Simulation summary

[r2SCAN meta-GGA] Ti2ZrNbGe2Si6 [No. 21]: density of states within about 0.4 eV of the Fermi energy = 0.279 states/eV per atom
[TPSS] ordered NiMo0.5W0.5Si4 [No. 21]: density of states within about 0.4 eV of the Fermi energy = 0.659 states/eV per atom
[WC] Mo3SnS4Se4 [Pmm2]: density of states within about 0.4 eV of the Fermi energy = 0.237 states/eV per atom
[r2SCAN meta-GGA] ordered Sn0.25Si1.25Ge0.5C [No. 156], ε_[1-100] = +2.4%, uniaxial: density of states within about 0.4 eV of the Fermi energy = 0.136 states/eV per atom
[DFT-LDA] ordered W0.5Mo0.5Te2 [No. 6]: density of states within about 0.4 eV of the Fermi energy = 0.345 states/eV per atom
[DFT (PBEsol)] Ti3O5 (trititanium pentoxide) [No. 12], under biaxial strain of +1% in the (100) plane: density of states within about 0.4 eV of the Fermi energy = 0.383 states/eV per atom, strain energy per atom = 2.207 meV/atom, mean in-plane stress σ_∥ (positive = tensile) = 3.627 GPa
[r2SCAN+rVV10] ordered WGe0.5Si1.5 [No. 109], ε_[001] = +2%, uniaxial: density of states within about 0.4 eV of the Fermi energy = 0.143 states/eV per atom
[DFT (PBE)] WMo5N6 [No. 164]: density of states within about 0.4 eV of the Fermi energy = 0.484 states/eV per atom
[GFN1-xTB (tight binding)] Ti3MoS8 [No. 187] (remark: doubtful: it relaxed to a cell whose proportions differ from the given one's by over 8%): density of states within about 0.4 eV of the Fermi energy = 0.521 states/eV per atom
[DFT (PBE)] HfZr5N6 [No. 12]: density of states within about 0.4 eV of the Fermi energy = 0.301 states/eV per atom
[DFT (PBEsol)] Ru5Pt [No. 59], under biaxial strain of +0.75% in the (001) plane: density of states within about 0.4 eV of the Fermi energy = 0.944 states/eV per atom, strain energy per atom = 3.056 meV/atom, mean in-plane stress σ_∥ (positive = tensile) = 4.954 GPa
[DFT (PBE)] ReMoO6 [P4/nmm], -4.5% biaxial strain in the (001) plane, other dimensions held: density of states within about 0.4 eV of the Fermi energy = 0.172 states/eV per atom, strain energy per atom = 101.4 meV/atom, mean in-plane stress σ_∥ (positive = tensile) = -27.82 GPa
[DFT (PBE)] TaW3S8 [No. 8], under biaxial strain of -2% in the (100) plane (remark: doubtful): density of states within about 0.4 eV of the Fermi energy = 0.241 states/eV per atom
[rSCAN] Ni [Fm-3m], spins ferromagnetic (remark: doubtful: the average over energy may be far from the value at the Fermi level itself, and can even change the other way): density of states within about 0.4 eV of the Fermi energy = 1.229 states/eV per atom, DOS spin polarization near E_F = -75.83 %
[DFT (PBEsol)] ScMn2AlAs [No. 107], magnetic moments reversed on every other (100) plane: density of states within about 0.4 eV of the Fermi energy = 0.956 states/eV per atom, largest atomic spin magnetic moment = 2.205 μB, energy difference ΔE with respect to the ferromagnetically initialised state = 135.0 meV per Mn atom
[r2SCAN meta-GGA] K2Sr8Si3S5 [No. 42], at 1 GPa (remark: doubtful: the average over energy may be far from the value at the Fermi level itself, and can even change the other way): density of states within about 0.4 eV of the Fermi energy = 0.466 states/eV per atom
[DFT (PBE)] TaNbC [No. 156], P3m1 ordered phase, 50% dissimilar pairs: density of states within about 0.4 eV of the Fermi energy = 0.361 states/eV per atom
[r2SCAN meta-GGA] cubic cobalt diselenide [No. 205], +2% [111] uniaxial strain, lateral dimensions fixed: density of states within about 0.4 eV of the Fermi energy = 0.725 states/eV per atom
[DFT-LDA] CoNi4Si10 [No. 166], ε_[0001] = +1.5%, uniaxial: density of states within about 0.4 eV of the Fermi energy = 0.227 states/eV per atom, strain energy per atom = 2.254 meV/atom, stress along the uniaxial loading direction (positive for tension) = 3.583 GPa
[DFT (PBEsol)] Li2Fe3TeO8 [No. 186]: density of states within about 0.4 eV of the Fermi energy = 0.556 states/eV per atom, DOS spin polarization near E_F = -31.44 %, largest atomic spin magnetic moment = 3.540 μB
[PBE+SOC] Cd3S2Se [No. 10], under biaxial strain of -1.6% in the (001) plane: density of states within about 0.4 eV of the Fermi energy = 0.085 states/eV per atom
[DFT (PBE)] wakefieldite (cerium vanadate) (remark: doubtful): density of states within about 0.4 eV of the Fermi energy = 0.763 states/eV per atom, DOS spin polarization near E_F = 85.35 %
[r2SCAN meta-GGA] Mn2FeTe3 [No. 155], under biaxial strain of -2.25% in the (0001) plane, other dimensions fixed: density of states within about 0.4 eV of the Fermi energy = 0.646 states/eV per atom, DOS spin polarization near E_F = -20.48 %, largest atomic spin magnetic moment = 3.962 μB
[DFT-LDA] MgZn2-type ScFe2, under biaxial strain of -3% in the (10-10) plane, other dimensions fixed: density of states within about 0.4 eV of the Fermi energy = 0.922 states/eV per atom, DOS spin polarization near E_F = 1.93 %, largest atomic spin magnetic moment = 1.430 μB